Calculated properties

At the DFT (PBEsol) level, TaCu [P4/nmm, no. 129] shows a polycrystalline shear wave velocity of 1.776 km/s and a Debye temperature from elastic wave velocities of 244.5 K.
At the DFT-LDA level, SrMg2Au2Pb2 [R-3m, no. 166] shows a density of electronic states g(E) within roughly 0.2 eV on either side of the Fermi level of 0.307 states/eV per atom.
According to optB88-vdW, Ti5WMn4 [P4/mmm, no. 123] (at 16 GPa) has a density of electronic states g(E) within roughly 0.2 eV on either side of the Fermi level of 1.010 states/eV per atom.
According to DFT (r2SCAN), CaPtP6 [C2/m] (on the lattice of SrPtP6) has a calculated band gap Eg of 0.43 eV.
At the HSE06+D3(BJ) level, SeO3 [P-421c, no. 114] (at 4 GPa) shows a calculated band gap Eg of 4.25 eV.
At the rVV10 level, C5H9I4Hg2NO2 [P1] (remark: doubtful) shows an average electron effective mass of 0.74 mₑ.
At the DFT (PBEsol) level, Cs2PbCrCl6 [Fm-3m, no. 225] (ferromagnetic (001) planes stacked antiferromagnetically) shows a unit-cell edge length a of 10.52 Å, a ρ of 4.205 g/cm3 and a mean nearest-neighbour (NN) spacing of 2.731 Å.
At the DFT (r2SCAN) level, Rb2TaBr2I4 [I4/mmm, no. 139] shows a ρ of 4.757 g/cm3, a mean nearest-neighbour (NN) spacing of 2.961 Å, a unit-cell edge length a of 8.273 Å, a c-axis length of 10.40 Å and a ⟨dNN⟩ (Ta site, 6-fold coordination) of 2.718 Å.